AsGa₂P (#156) | r²SCAN | wavenumber of the lowest-lying optical phonon at the Brillouin zone centre (negative if imaginary) 55.36 cm-1
FeLiNbSn (#216) | PBEsol | wavenumber of the lowest-lying optical phonon at the Brillouin zone centre (negative if imaginary) 196.4 cm-1 | direction-averaged optical dielectric constant 28.33 | directionally averaged long-wavelength refractive index 5.323 | birefringence Δn (n_e − n_o) 0.000
Al₅LaSr₄ (#123) | PBEsol | wavenumber of the lowest-lying optical phonon at the Brillouin zone centre (negative if imaginary) 50.55 cm-1
FePdPt₆ (#123) | MACE-MPA-0 (machine-learned potential) | wavenumber of the lowest-lying optical phonon at the Brillouin zone centre (negative if imaginary) 79.38 cm-1
CoMo₅ (#12) | PBEsol | wavenumber of the lowest-lying optical phonon at the Brillouin zone centre (negative if imaginary) 36.76 cm-1
C11H12FAtN4O3 (P1) | rVV10 (remark: doubtful: the cell isn't fully relaxed) | wavenumber of the lowest-lying optical phonon at the Brillouin zone centre (negative if imaginary) 41.14 cm-1
CuY₂Zn₂ (#12) | r²SCAN | wavenumber of the lowest-lying optical phonon at the Brillouin zone centre (negative if imaginary) 69.86 cm-1
CoPdTi₆ (#200) | HSE06 | wavenumber of the lowest-lying optical phonon at the Brillouin zone centre (negative if imaginary) 12.66 cm-1
C10H6O6 (C2/c), at 4.5 GPa | HSE06+D3(BJ) | wavenumber of the lowest-lying optical phonon at the Brillouin zone centre (negative if imaginary) 79.73 cm-1
CoFe₄Se₈ (#12) | PET-OMat-S (machine-learned potential) | wavenumber of the lowest-lying optical phonon at the Brillouin zone centre (negative if imaginary) 69.94 cm-1
C₈H₁₈N₂O₄ (#12), pressurized to 4.5 GPa | r²SCAN+D3(BJ) | wavenumber of the lowest-lying optical phonon at the Brillouin zone centre (negative if imaginary) -91.94 cm-1
Au₂HgSc₃ (#123) | PET-OMat-S (machine-learned potential) | wavenumber of the lowest-lying optical phonon at the Brillouin zone centre (negative if imaginary) 47.55 cm-1